Q: What does HSE06 on r²SCAN geometries give for a Zn atom (bonded to 4 O at 1.96 to 2.02 Å) in amorphous gallium-zinc oxide (1:5 Ga:Zn) (quenched structure 1, no defects) (remark: such values missed their lab check; a learned potential made the glass)?
A: The C_Q(⁶⁷Zn) is 16.9 MHz.

Task: estimate the HSE06 hybrid DFT result for boron at the oxygen position (B_O) in rock-salt magnesium oxide.
Answer: ZPL energy for hole capture by the -1 charge state 4.86 eV, structural relaxation energy after a defect of charge -1 captures a hole 1.12 eV, average phonon energy for hole capture in charge state -1 72 meV, lower bound on the electron–phonon coupling strength (Huang–Rhys S) for hole capture at defect charge -1 15.6, ΔEb (classical, nonradiative hole capture, q = -1) 3.13 eV and emission peak energy for radiative hole capture in charge state -1 3.74 eV

Task: estimate the HSE06 hybrid DFT result for platinum at the tantalum position (Pt_Ta) in B-tantalum pentoxide (remark: the carriers may be the host's own; a charge may not be stable; a further charge may be stable).
Answer: maximum stable charge state, q_max 3 e

Q: What does r²SCAN+rVV10 on rev-vdW-DF2 geometries give for an ordered monolayer of the amine C10H6F17N (R-NH2 → RNH2*, R = 1H,1H,2H,2H-perfluorodecyl) on bare Cu(111) surface (packing density 2.6 molecules/nm², 1 per supercell) (remark: not checked against measurements)?
A: The ΔE_rxn per molecule (vs uncoated surface + gas, negative if favourable) is -1.60 eV and the work function of the unfunctionalized surface is 4.97 eV.

Q: What does r²SCAN+rVV10//rev-vdW-DF2 give for the reaction Ru(Me-amd)2(CO)2(g) + 2 BH3(g) → Ru(s) + 2 BH2N(C(CH3)(NCH3))(CH3)(g) + 2 CO(g) + H2(g) (Me-amd: N,N'-dimethylacetamidinate) (remark: this method missed its lab check, putting depositions too far uphill)?
A: The electronic energy of reaction is -1.22 eV, the Gibbs free energy change at 200 °C for gaseous reactants and products each at 1 bar is -2.58 eV, the Gibbs free energy change at 300 °C for gaseous reactants and products each at 1 bar is -2.84 eV and the Gibbs free energy change at 400 °C for gaseous reactants and products each at 1 bar is -3.10 eV.

Q: What does HSE06-D3(BJ)//r²SCAN+rVV10 give for the reaction O-H* + HfCp(NMe2)3 → O-Hf(C5H5)(NMe2)2* + HNMe2 (HfCp(NMe2)3 = (cyclopentadienyl)tris(dimethylamido)hafnium) at a full inhibitor layer of ethanol (bound by EtOH + OH* → C2H5O* + H2O; 5.9 per nm²) on a-HfO2 with an OH site density of 6.7 sites/nm² (1.19 nm² supercell) (remark: not checked against measurements; a surface atom is drawn up, over an unknown barrier; an unconfirmed saddle; one patch of a glass that a learned potential made)?
A: The ΔETS (vs. separated reactants) is 1.68 eV, the barrier height measured from the adsorbed state is 2.53 eV and the TS energy on the inhibited surface relative to that on the uninhibited surface, each at its best site is 3.43 eV.

Task: estimate the ωB97M-V//ωB97X-D3(BJ) result for gaseous Ru(OH)4 (name: tetrahydroxoruthenium).
Answer: Ru 4d weight in the hole orbital created by vertical ionization 72 %, O 2p weight in the hole orbital created by vertical ionization 22 % and r.m.s. radius of the orbital that loses an electron on vertical ionisation 1.3 Å

Q: What does r²SCAN on HSE06 geometries give for boron at the silicon position complexed with a hydrogen interstitial defect (B_Si–H_i) in 4H-silicon carbide (4H polytype, charge -1, spin 1/2, on the hexagonal site of Si, about C3v symmetry, nucleus: C with 1 H at 1.09 Å and 3 Si at 1.85 Å, 2.8 Å from the atom with the most spin) (remark: in a test radical the isotropic part was over 25% off the all-electron value)?
A: The isotropic HFCC for ¹³C is 30.7 MHz and the ¹³C anisotropic hyperfine parameter b (A∥ = a + 2b) is 3.56 MHz.

Q: What does transition-state theory on RPBE//r²SCAN+rVV10 give for the reaction SiH4(g) + Cl* → H* + SiH3Cl(g) (exchange with a surface group; the two bonds swap partners) at a surface Si atom on Cl-passivated Si0.5Ge0.5(001)-(2×1) strained to the Si lattice constant (−2.0%) (2.36 nm² surface cell) (remark: not checked against measurements; one random arrangement of the alloy)?
A: The log10 of the reaction rate per free site in s⁻¹ from the gas at 1 Torr and 400 °C is -13.0, the log10 of the reaction rate per free site in s⁻¹ from the gas at 1 Torr and 600 °C is -9.3, the log10 of the reaction rate per free site in s⁻¹ from the gas at 1 Torr and 800 °C is -6.9 and the log10 of the reaction rate per free site in s⁻¹ from the gas at 1 Torr and 1000 °C is -5.2.

Q: What does r2SCAN meta-GGA give for model 2 of an O vacancy with added 2 F near the a-SiO2/a-InGaZnO4 interface (a-InGaZnO4 side of interface 1, d = 3.2 Å) (remark: one site in one model; a nearby site is lower; a lower state of another sort isn't counted; a lower structure may be missing; includes a wider rearrangement of the stack; not checked against measurements)?
A: The binding energy relative to 2 separated F interstitials 7.0 Å deep in amorphous InGaZnO4 (positive for binding), with the Fermi level at the a-InGaZnO4 VBM is 2.34 eV and the dissociation energy into 2 separate interstitial F atoms 7.0 Å into amorphous InGaZnO4 (positive if bound), Fermi level at midgap in amorphous InGaZnO4 is 3.43 eV.

Task: estimate the scalar-relativistic MP2 result for a single gas-phase pair of neutral Be and Pt atoms (collision: head-on, energy: CM frame, electronic state: lowest found) (remark: not checked against measurements; lacks spin-orbit coupling, which matters here).
Answer: turning-point distance for a collision energy of 1 eV 1.383 Å, turning-point distance for a collision energy of 3 eV 1.328 Å, turning-point distance for a collision energy of 10 eV 1.202 Å, turning-point distance for a collision energy of 30 eV 1.027 Å and turning-point distance for a collision energy of 100 eV 0.797 Å

Q: What does r²SCAN+rVV10 give for wurtzite-type AlN with calcium substituted on 33.3% and tantalum on 16.7% of the cation sites (stress-free, Al24Ca16Ta8N48 SQS supercell, one configuration, monodomain) (remark: not checked against measurements)?
A: The piezoelectric coefficient e31 is -0.38 C m⁻², the piezoelectric coefficient e15 is -0.26 C m⁻² and the thin-film piezoelectric stress constant e31,f (clamped) is -1.81 C m⁻².